DFT results

| Crystal | Space group | System | Theory | Result |
|---|---|---|---|---|
| Li2AgH3 | C2/m | - | DFT-PBE | mean electron mass 0.13 m_e |
| tetragonal LiTl3Ga3Bi | P4mm | +2.4% shear strain between [110] and [001] | SevenNet-0 (machine-learned potential) | energy relative to the unstrained cell -0.138 meV/atom; shear stress 0.199 GPa |
| In3AsSb2 | Cm | Imm2 order | SevenNet-l3i5 (machine-learned potential) | volume 34.2 Å³/atom |
| L12 Pt3Sn | Pm-3m | - | PBEsol+SOC | theoretical band gap 0.00 eV |